DFT results

strontium palladium copper arsenide (Sr2PdCu3As4) (P-4m2, no. 115) by DFT (r2SCAN) → wavelength at the reflectance minimum 550 nm, reflectivity at the dip 28 %